Task: estimate the HSE06 result for a V_N–H complex near the Si3N4/polar GaN interface (Si3N4/GaN interface #2 (N-polar, (000-1)), 1.4 Å on the amorphous Si3N4 side) (remark: one site in one model; the passivant doesn't stay bonded at the defect; its depth differs with its charge; this method missed its lab check).
Answer: Fermi level position above the GaN VBM where the stable charge state changes between +2 and 0 2.71 eV

Task: estimate the r2SCAN result for an O vacancy near the interface of Al2O3 on GaN(0001) (2.7 Å into the amorphous Al2O3 from interface 1, the Ga face, (0001), of GaN against Al2O3) (remark: one site in one model; one charge is only metastable; includes a wider rearrangement of the stack; the carrier is trapped on other atoms nearby; a lower structure may be missing; the same calculation in HSE06 missed its lab check).
Answer: Fermi level position above the GaN VBM where the stable charge state changes between +2 and +1 3.29 eV

Task: estimate the TASK result for the Se_N substitutional at a three-Ga-backed N dangling-bond site near a SiO2/polar-face GaN interface (1.0 Å deep in GaN, interface 2, N-face (000-1) GaN/SiO2) (remark: one site in one model; one charge is only metastable; the same calculation in HSE06 missed its lab check).
Answer: Fermi level position above the GaN VBM where the stable charge state changes between +1 and 0 -0.25 eV

Task: estimate the HISS result for an N vacancy near the interface of Al2SiO5 on GaN(0001) (0.8 Å into the GaN from interface 2, the N face, (000-1), of GaN against Al2SiO5) (remark: one site in one model; one charge is only metastable; the same calculation in HSE06 missed its lab check).
Answer: Fermi level position above the GaN VBM where the stable charge state changes between -1 and -2 4.66 eV and Fermi level position above the GaN VBM where the stable charge state changes between -2 and -3 4.92 eV